{"formula": "one Zr atom on a free-standing trigonal-prismatic (1H) MoS2 monolayer missing one S atom from its upper face", "xc": "HSE06+rVV10 on r2SCAN+rVV10 geometries", "remark": "the same calculation in r2SCAN+rVV10 missed its lab check", "binding energy (at its deepest site, against the free atom, positive if bound) [eV]": 7.24, "energy relative to the free atom (at the transition state for passing through) [eV]": -1.70, "energy relative to an adatom on the pristine sheet (at its deepest site) [eV]": -4.11, "energy relative to an adatom on the pristine sheet (at the transition state for passing through) [eV]": 1.43}
{"formula": "isolated Ni atom on a suspended pristine GaS monolayer", "xc": "r2SCAN+rVV10", "remark": "this method missed its lab check", "binding energy (at its deepest site, against the free atom, positive if bound) [eV]": 3.86, "energy relative to the free atom (at the transition state for passing through) [eV]": -2.08, "energy relative to bulk Ni (at its deepest site) [eV]": 0.99, "energy relative to bulk Ni (at the transition state for passing through) [eV]": 2.77}
{"formula": "isolated Ni atom on unsupported graphene with a 21.8° tilt GB made up of five- and seven-membered rings", "xc": "rev-vdW-DF2 on r2SCAN+rVV10 geometries", "remark": "the same calculation in r2SCAN+rVV10 missed its lab check", "binding energy (at its deepest site, against the free atom, positive if bound) [eV]": 1.73, "energy relative to the free atom (at the transition state for passing through) [eV]": 2.03, "energy relative to an adatom on the pristine sheet (at its deepest site) [eV]": -0.22, "energy relative to an adatom on the pristine sheet (at the transition state for passing through) [eV]": 3.54}
{"formula": "single Sb atom on freestanding 1H-MoSe2 monolayer with an Se divacancy formed by removing the top and bottom Se atoms of one column", "xc": "r2SCAN+rVV10", "remark": "this method missed its lab check", "binding energy (at its deepest site, against the free atom, positive if bound) [eV]": 2.98, "energy relative to the free atom (at the transition state for passing through) [eV]": -0.88, "energy relative to bulk Sb (at its deepest site) [eV]": -0.18, "energy relative to bulk Sb (at the transition state for passing through) [eV]": 1.91, "energy relative to an adatom on the pristine sheet (at its deepest site) [eV]": -2.69, "energy relative to an adatom on the pristine sheet (at the transition state for passing through) [eV]": -0.59}
{"formula": "single Pd atom on freestanding monolayer 1H-WSe2 with a V_W defect", "xc": "rev-vdW-DF2 on r2SCAN+rVV10 geometries", "remark": "the same calculation in r2SCAN+rVV10 missed its lab check", "binding energy (at its deepest site, against the free atom, positive if bound) [eV]": 5.70, "energy relative to the free atom (at the transition state for passing through) [eV]": -5.66, "energy relative to an adatom on the pristine sheet (at its deepest site) [eV]": -3.74, "energy relative to an adatom on the pristine sheet (at the transition state for passing through) [eV]": -3.70}
{"formula": "Cu", "sg": "Fm-3m", "case": "Al-C pair (Al on Cu's site and interstitial C), 108-site supercell", "xc": "RPBE on rescaled r2SCAN geometries", "remark": "not checked against measurements; may not be converged with the k-mesh", "binding energy (of the most stable configuration found, positive if they attract) [eV]": 0.024}
{"formula": "one cobalt atom on free-standing monolayer 1H-MoSe2 with oxygen in place of one selenium of the upper face", "xc": "HSE06+rVV10 on r2SCAN+rVV10 geometries", "remark": "the same calculation in r2SCAN+rVV10 missed its lab check", "binding energy (at its deepest site, against the free atom, positive if bound) [eV]": 1.51, "energy relative to the free atom (at the transition state for passing through) [eV]": 0.41, "energy relative to an adatom on the pristine sheet (at its deepest site) [eV]": -0.39, "energy relative to an adatom on the pristine sheet (at the transition state for passing through) [eV]": 1.53}
{"formula": "one Zn atom on free-standing nanoporous graphene with a pore made by removing one carbon hexagon, its 6 rim atoms replaced by N", "xc": "RPBE on r2SCAN+rVV10 geometries", "remark": "the same calculation in r2SCAN+rVV10 missed its lab check", "binding energy (at its deepest site, against the free atom, positive if bound) [eV]": 0.83, "energy relative to an adatom on the pristine sheet (at its deepest site) [eV]": -0.93}
{"formula": "single Na atom on freestanding h-BN monolayer with a 21.8° tilt grain boundary of pentagon-heptagon (5-7) pairs containing B-B bonds", "xc": "HSE06+rVV10 on r2SCAN+rVV10 geometries", "remark": "the same calculation in r2SCAN+rVV10 missed its lab check", "binding energy (at its deepest site, against the free atom, positive if bound) [eV]": 0.28, "energy relative to the free atom (at the transition state for passing through) [eV]": 5.84, "energy relative to an adatom on the pristine sheet (at its deepest site) [eV]": -0.14, "energy relative to an adatom on the pristine sheet (at the transition state for passing through) [eV]": 5.97}
{"formula": "one bromine atom on defect-free free-standing single-layer hexagonal BN", "xc": "r2SCAN+rVV10", "remark": "barely checked against measurements", "binding energy (at its deepest site, against the free atom, positive if bound) [eV]": 0.52, "energy relative to ½ Br2 (at its deepest site) [eV]": 0.63}
{"formula": "single Ga atom on unsupported monolayer hexagonal BN with a six-atom ring hole passivated by 6 H, one per rim atom", "xc": "HSE06+rVV10 on r2SCAN+rVV10 geometries", "remark": "the same calculation in r2SCAN+rVV10 missed its lab check", "binding energy (at its deepest site, against the free atom, positive if bound) [eV]": 0.56, "energy relative to the free atom (at the transition state for passing through) [eV]": 0.58, "energy relative to an adatom on the pristine sheet (at its deepest site) [eV]": -0.25, "energy relative to an adatom on the pristine sheet (at the transition state for passing through) [eV]": 0.89}
{"formula": "single Cs atom on freestanding pristine graphene", "xc": "rev-vdW-DF2 on r2SCAN+rVV10 geometries", "remark": "the same calculation in r2SCAN+rVV10 missed its lab check", "binding energy (at its deepest site, against the free atom, positive if bound) [eV]": 1.53, "energy relative to the free atom (at the transition state for passing through) [eV]": 16.92}